First-principles data

crystal; case; functional; remark; energy at the top of the reaction barrier, taking an isolated uncharged dangling bond plus free H2 plus a hole at the silicon valence-band top as zero [eV]
Si dangling bond backed by two O and one Si near the SiO2/Si(001) interface (model 2); 0.9 Å into the amorphous SiO2 from interface 1, total charge +1, reaction: Si-H + H on an anion → bare Si + H2; r2SCAN meta-GGA; "one path at one site in one model; the bonds that change differ from those named; the same calculation in HSE06 missed its lab check"; 0.07
Si3≡Si• dangling bond near the HfO2/Si(001) interface; 0.6 Å into the Si from interface 1, the upper (001) face of Si against HfO2, total charge +1, reaction: among the atoms of Si-H + H on an anion, a step that breaks Si-H and O-H and forms Si-H and O-H; HSE06 hybrid DFT; "one path at one site in one model; a more direct path may be much lower; this method missed its lab check"; 0.05
threefold-coordinated Si atom (Si_3≡Si•) near the interface of HfO2/SiO2 on Si(001); 0.4 Å into the Si from interface 1, the upper (001) face of Si against SiO2, total charge +1, reaction: Si-H + H on an anion → bare Si + H2; HSE06 hybrid DFT; "one path at one site in one model; this method missed its lab check"; 0.76